Formula; Case; Theory; Remark; Total spin population on the In atoms [electrons]; Total spin population on the O atoms [electrons]; Total spin population on the Ti atoms [electrons]; Total spin population on the Zn atoms [electrons]
bixbyite indium sesquioxide; Zn_In–Ti_In pair, charge +1, spin 1/2, on the In site with 6 O at a mean 2.19 Å and the In site with 6 O at a mean 2.19 Å, about C1 symmetry; PBEsol on HSE06 geometries; a lower, rearranged state exists; -0.02; 1.00; 0.00; 0.02